DFT results

Task: estimate the DD-PBE0 on r2SCAN geometries result for an extra K atom in amorphous Si3N4 (charge +1, Fermi level at mid-gap, mean over cells' lowest sites) (remark: not checked against measurements; a learned potential made the glass; the guest binds to a flaw of the glass in some cells; the glass settled further in some cells).
Answer: solution energy (against a free K atom) -1.41 eV

Task: estimate the r2SCAN+rVV10 on r2SCAN geometries result for an added Ru atom in a-TiO2 (q = +4, E_F = E_g/2 above the VBM, average of the lowest-energy sites of all cells) (remark: not checked against measurements; a learned potential made the glass).
Answer: solution energy (against bulk Ru) -0.73 eV and solution energy (against a free Ru atom) -7.40 eV

Q: What does r2SCAN give for an added Mg atom in a-Ti37Al27C36 (inserted into the largest voids, then relaxed, average over sites) (remark: not checked against measurements; a learned potential made the glass)?
A: The solution energy (against bulk Mg) is 0.66 eV.

Q: What does PBE0-D3(BJ) on r2SCAN+rVV10 geometries give for one H2O molecule in amorphous Al3O3N network (most stable location in one simulation box, center-to-nearest-atom distance in undisturbed glass: 2 Å, shortest contact: H···O 1.42 Å) (remark: not checked against measurements; a learned potential made the glass; bonds of the glass change; for the intact gas, which may also react with the glass)?
A: The solution energy (from the free gas, negative if bound) is -0.45 eV.

Task: estimate the optB86b-vdW on r2SCAN geometries result for a Co interstitial in hexagonal Ta2AlC (P6_3/mmc, No. 194) (remark: not checked against measurements).
Answer: solution energy (against bulk Co) 0.56 eV

Q: What does RPBE on r2SCAN geometries give for an added Ti atom in a-W2C (inserted into the largest voids, then relaxed, average over sites) (remark: not checked against measurements; a learned potential made the glass; the glass settled further at some sites)?
A: The solution energy (against bulk Ti) is -0.74 eV.

Q: What does optB86b-vdW on r2SCAN geometries give for interstitial Li in TaC (Fm-3m) (remark: not checked against measurements)?
A: The solution energy (against bulk Li) is 4.38 eV.

Task: estimate the rev-vdW-DF2 on r2SCAN+rVV10 geometries result for one N2 molecule in amorphous SiO2 network (most stable location in one simulation box, center-to-nearest-atom distance in undisturbed glass: 3.4 Å, shortest contact: N···O 3.27 Å) (remark: not checked against measurements; a learned potential made the glass).
Answer: solution energy (from the free gas, negative if bound) -0.31 eV

Q: What does rev-vdW-DF2 on r2SCAN+rVV10 geometries give for one CO molecule in OSG (SiCOH) with two methyl groups per three Si atoms (modeled as Si27C18O45H54) (most stable location in one simulation box, center-to-nearest-atom distance in undisturbed glass: 2.77 Å, shortest contact: C···H 2.60 Å) (remark: not checked against measurements; the glass is a bond-switching model)?
A: The solution energy (from the free gas, negative if bound) is -0.22 eV.

Task: estimate the HSE06 on r2SCAN geometries result for an extra molybdenum atom in fluorosilicate glass (SiOF) with F content of 7% (q = +2, E_F = E_g/2 above the VBM, average of the lowest-energy sites of all cells) (remark: not checked against measurements; the glass is a bond-switching model).
Answer: solution energy (against a free Mo atom) -0.71 eV

Task: estimate the HSE06 on r2SCAN geometries result for an added Sb atom in a-Si3N4 (q = +1, E_F = E_g/2 above the VBM, average of the lowest-energy sites of all cells) (remark: not checked against measurements; a learned potential made the glass; the guest binds to a flaw of the glass in some cells).
Answer: solution energy (against a free Sb atom) 0.81 eV

Task: estimate the PBEsol on r2SCAN geometries result for Co on the N site in cubic tungsten mononitride (Pm-3m, No. 221) (element-rich limits at μ_i = μ_i(pure element) or where a vacancy formation energy reaches zero, other compounds neglected) (remark: not checked against measurements).
Answer: solution energy (W-rich, Co from bulk Co) 1.88 eV and solution energy (N-rich, Co from bulk Co) 2.98 eV